{"compound": "N on Si's site near the interface of SiO2 on the polar faces of 4H-SiC", "system": "0.6 Å into the 4H-SiC from interface 2, the C face, (000-1), of 4H-SiC against SiO2, at a site bonded to 4 C", "method": "HSE", "remark": "one site in one model; includes a wider rearrangement of the stack; this method missed its lab check", "(0/-1) charge transition level above the VBM of amorphous SiO2 [eV]": 4.91, "E_CBM(a-SiO2) − ε(0/-1) [eV]": 2.56}
{"compound": "Ge vacancy near the SiO2/Si0.75Ge0.25(110) interface (Si0.75Ge0.25 strained to Si)", "system": "6.5 angstroms inside the Si0.75Ge0.25 from interface 2, at a site with 1 Ge and 3 Si bonds", "method": "HSE", "remark": "one site in one model; includes a wider rearrangement of the stack; this method missed its lab check", "(-1/-2) charge transition level above the VBM of amorphous SiO2 [eV]": 4.64, "E_CBM(a-SiO2) − ε(-1/-2) [eV]": 2.84}